DFT results

| Crystal | Space group | Case | Method | Computed occupied-unoccupied gap [eV] | Largest on-site spin moment [μB] |
|---|---|---|---|---|---|
| TaFe2Al | P4/mmm, #123 | silicon on the aluminum site (Si_Al), substitution level 1/8 | HSEsol | 0.000 | 0.177 |